crystal	symmetry	system	functional	remark	surface energy σ [J/m²]	lab value
bcc iron(111) slab	Im-3m	7.4-Å-thick slab	PET-OMat-S (machine-learned potential)	-	2.8	Fe (δ, Im-3m): mean surface energy = 2.22 J/m² (high temperature, near melting point)
ordered Cd₀.₅Zn₀.₅S₀.₅Se₀.₅(11-20) slab	R3m	12.0-Å-thick slab	PBE+D3(BJ)	doubtful: it includes the strain energy of another functional's geometry	0.5	-
stishovite (silica)	P4₂/mnm	(101) surface, 11.3-Å-thick slab	non-SCC DFTB (tight binding)	-	1.9	SiO2 (amorphous): mean surface energy = 0.26 J/m² (296 K, total surface energy (enthalpy), heat of solution)
nickel monoaluminide(001) slab	Pmmn	5.1-Å-thick slab	PET-OMat-S (machine-learned potential)	-	1.1	-
TiPd₂Ag(100) slab	Pmmn	9.2-Å-thick slab	PBE	-	1.3	-
wurtzite zinc selenide(10-10) slab	-	3.5-Å-thick slab	PBEsol	-	0.3	ZnSe (F-43m): surface energy = 0.6 J/m² ((110) face, fracture energy, fracture experiments)
YCuAsP(100) slab	P4/nmm	7.6-Å-thick slab	PET-OMAD-S (machine-learned potential)	-	1.3	-
Mn₂AlAs(100) slab	P2₁	14.1-Å-thick slab	LDA	doubtful: it includes the strain energy of another functional's geometry	1.9	-
galena (lead sulfide)	-	(110) surface, 12.5-Å-thick slab	PBE	doubtful: it includes the strain energy of another functional's geometry	0.3	-
lanthanum orthoantimonate(100) slab	Pbcn	8.1-Å-thick slab	PBE	doubtful: it includes the strain energy of another functional's geometry	1.1	-
Zr₂Rh₂BiSb(11-20) slab	R3m	4.5-Å-thick slab	PBE	-	1.3	-
Mg3Zn2O5	I4/mmm	(110) surface, 4.2 Å film	rigid-ion Morse (force field)	-	1.1	-
FeCoSi₄(100) slab	C2/m	12.3-Å-thick slab	PBEsol	doubtful	1.6	-
ZrOSe(100) slab	P4/nmm	7.3-Å-thick slab	r2SCAN	-	1.0	-
zinc-blende GaP	F-43m	(110) surface, 5.8 Å film	LAK	doubtful: it includes the strain energy of another functional's geometry	1.0	surface energy = 1.9 J/m² (zinc-blende, (110) face)
Ga₃As₂Sb(100) slab	Imm2	4.1-Å-thick slab	PET-OMat-S (machine-learned potential)	-	0.4	-
AlSb	F-43m	(110) surface, 13.1 Å film	PET-OMat-S (machine-learned potential)	-	0.5	-
ordered Mg₀.₅Zn₀.₅O(11-20) slab	P3m1	4.9-Å-thick slab	PBEsol	doubtful: it includes the strain energy of another functional's geometry	1.4	-
ordered YSc₀.₅In₀.₅N₂(11-20) slab	R-3m	5.1-Å-thick slab	PBE	-	2.2	-
cadmium sulfide(10-10) slab	P6₃/mmc	6.6-Å-thick slab	PET-OMAD-S+D3(BJ) (machine-learned potential)	-	0.8	-
hafnium silicate(010) slab	Cmmm	6.5-Å-thick slab	PBEsol	-	1.1	-
zirconium(001) slab	Fm-3m	11.2-Å-thick slab	PBEsol	-	1.6	Zr (α (hcp), P63/mmc): mean surface energy = 1.9 J/m²
molybdenum(110) slab	-	4.5-Å-thick slab	PBE+rVV10L	doubtful: it includes the strain energy of another functional's geometry	3.1	Mo (bcc, Im-3m): mean surface energy = 2.2 J/m²
ordered Sc₀.₇₅Al₀.₂₅N(11-20) slab	R-3m	7.8-Å-thick slab	rev-vdW-DF2	doubtful: it includes the strain energy of another functional's geometry	3.0	-
ordered Ga₀.₅Al₀.₅Sb(010) slab	Cm	5.5-Å-thick slab	PBEsol	doubtful: it includes the strain energy of another functional's geometry	0.3	-
Pd3Cu	I4/mmm	(100) surface, 7.6 Å film	MACE-MPA-0 (machine-learned potential)	-	1.5	-
NiAs-type platinum monobismuthide(11-20) slab	P6₃/mmc	6.5-Å-thick slab	PBEsol	-	0.8	-
Ag₂Cu₃Cl₄Br(11-20) slab	R3m	5.9-Å-thick slab	LDA	doubtful: it includes the strain energy of another functional's geometry	0.1	-
WSiC₂(11-20) slab	R3m	7.8-Å-thick slab	PBE	-	1.9	-
GaAlN2	R-3m	(11-20) surface, 4.4 Å film	LDA	doubtful: it includes the strain energy of another functional's geometry	3.0	-
orthorhombic cesium lead bromide(010) slab	-	9.1-Å-thick slab	optB86b-vdW	doubtful: it includes the strain energy of another functional's geometry	0.3	-
CoNiGeSi	Pmm2	(110) surface, 8.9 Å film	SevenNet-0 (machine-learned potential)	doubtful: the cells may differ in a second way, such as a distortion that only some of them made, so their differences needn't come from the stated change	0.8	-